First-principles data

| Compound | Space group | System | Theory | Vacuum work function [eV] |
|---|---|---|---|---|
| Mg1 Te5 Y4 | I4/m | (100) facet, film thickness 9.6 Å | mBEEF | 3.21 |
| Rh4NiZn | C2/m | (010) surface, 11.8 Å film | HSE06 | 4.18 |
| Al12 Ru1 | Im-3 | (001) facet, film thickness 11.2 Å | r2SCAN | 4.06 |
| In5 Rh2 Zn1 | P4_2/m | (001) facet, film thickness 7.1 Å | PBEsol | 4.17 |